First-principles data

compound & symmetry & case & functional & remark & result \\
\hline
ilmenite-type ZnSnO3 & - & - & r2SCAN & without LO-TO splitting & top optical phonon 633 cm⁻¹ \\
tetragonal TlHBr2 & I4/mcm & - & PBEsol & - & static permittivity 19.6 \\
cubic intermetallic CaPd7 & Fm-3m & - & r2SCAN+D3(BJ)-ATM+SOC & - & volume 15.6 Å³ per atom \\
SrW2Si2C & P4/mmm & - & HSE06 & - & lowest optical phonon at the zone centre (negative if imaginary) 129.4 cm⁻¹ \\
orthorhombic CaSn2Se2S & Amm2 & - & HSE06 & - & volume 26.1 Å³ per atom \\
Hf4ZnGeC2 & P-6m2 & - & PBEsol & - & bulk modulus 147 GPa \\
rhombohedral KNaPbHgCl6 & R3 & - & r2SCAN & - & static permittivity 12.8 \\
trigonal Pb4Cd2Se5Te & P-3m1 & biaxially strained by -0.75% in the (0001) plane & PBEsol & - & lowest optical phonon at the zone centre (negative if imaginary) 29.33 cm⁻¹ \\
monoclinic intermetallic Rh10SnPb & C2/m & - & r2SCAN & - & density of states within about 0.4 eV of the Fermi level 1.182 states/eV per atom; highest zone-centre vibration of the computed cell 223.8 cm⁻¹; energy of mixing from Rh5Sn and Rh5Pb in the Cmmm structure 2.289 meV/atom \\
tetragonal intermetallic ZrVAg & P4/nmm & - & HSE06 & - & calculated band gap 0.00 eV \\
tetragonal HfTi5C3N3 & P4mm & - & r2SCAN & - & lattice constant a 3.080 Å; lattice constant c 12.96 Å; density 6.699 g/cm³; mean distance to the nearest neighbour 2.119 Å \\
HfZr2Co3Zn3In3 & Imm2 & +1.5% biaxial strain in the (001) plane & PBEsol & without LO-TO splitting & top optical phonon 232 cm⁻¹ \\